formula  symmetry  method  remark  energy of mixing ΔE<sub>mix</sub> (reference states: TiTaGe<sub>2</sub>Si<sub>2</sub> and TiVGe<sub>2</sub>Si<sub>2</sub>, both in space group F222) [meV atom⁻¹]
VTaTi<sub>2</sub>Ge<sub>4</sub>Si<sub>4</sub>  C222  DFT (LDA)  doubtful: it includes the strain energy of another functional's geometry  1.469